Compound; Symmetry; System; Method; Result
NbHf7C2N2; No. 25; -; SCAN; electronic density of states near the Fermi level (within about 0.4 eV) 0.448 states/eV per atom
ordered HfSe1.25S0.75; No. 6; ordering with Pm symmetry, 50% of pairs unlike; r²SCAN+D3(BJ); volume per atom 25 Å^3/atom
CoSmSi; No. 129; -; PET-OMat-S (machine-learned potential); volume per atom 19 Å^3/atom
Ni5CrTi6; No. 65; -; HISS; theoretical band gap 0.0 eV
silicon diselenide; No. 164; uniaxial [11-20] strain of -2%; MACE-MPA-0+D3(BJ) (machine-learned potential); "strain energy per atom 3.515 meV per atom; uniaxial tensile stress (negative in compression) -2.748 GPa"
Bi2FeNb6; No. 189; -4.5% biaxial (11-20) strain at constant perpendicular cell length; DFT-HSE06; theoretical band gap 0.0 eV
NiCo7Cu2; No. 156; 20 GPa; SevenNet-l3i5 (machine-learned potential); volume per atom 10 Å^3/atom
CrGa12; Im-3; -; DFT-HSE06; E_f 0.1 eV per atom
AlGaIn2Se4; No. 82; -; SCAN; theoretical band gap 1.7 eV
GaCoFeZr; No. 216; -; optPBE-vdW; "electronic density of states near the Fermi level (within about 0.2 eV) 0.227 states/eV per atom; mean Fermi velocity ⟨vF⟩ 2.294 10⁵ m/s; G_Hill 87.84 GPa; Young's modulus E in the Hill approximation 224.8 GPa; C11 283.5 GPa; C12 112.8 GPa"
AlAuZr; No. 74; lattice parameters set to ZrCuAl values; AM05; electronic density of states near the Fermi level (within about 0.2 eV) 0.920 states/eV per atom
CoPt2AuGe2; No. 187; -; MACE-MPA-0 (machine-learned potential); E_f 0.0 eV per atom
Zr6GeBi2; No. 189; ordering with P-62m symmetry, 42% of pairs unlike; MACE-MPA-0 (machine-learned potential); "C44 60.63 GPa; max. Γ phonon freq. (computed cell) 234.1 cm^-1; E_rel (reference: P-62m ordering, 50% unlike pairs) 119.0 meV per atom; Poisson's ratio (Hill) 0.303; vL (polycrystal) 4.511 km s⁻¹; transverse wave speed cT in a polycrystalline solid 2.396 km s⁻¹"
Al5InAsSb5; No. 156; -; SevenNet-l3i5 (machine-learned potential); "C44 15.34 GPa; Poisson's ratio (Hill) 0.338; Vickers hardness HV from an empirical formula 2.623 GPa; vL (polycrystal) 4.075 km s⁻¹; transverse wave speed cT in a polycrystalline solid 2.016 km s⁻¹; Debye temperature from elastic constants 216.3 K"
Sc2SnSe2Te2; No. 5; ordered, space group C2; LC-ωPBE; theoretical band gap 5.2 eV
PdCaO3; No. 194; -; PBEsol+DMFT; "largest lasting magnetic moment of any d shell in the paramagnetic regime 0.040 μB; largest unscreened (instantaneous) d-shell local moment 1.105 μB"